Computed values

- HfNbMo2N4 (P2/m): rMS-RPBEl calculated VBM–CBM gap 0.00 eV
- In3P2Sb (P-4m2): r²SCANh calculated VBM–CBM gap 0.72 eV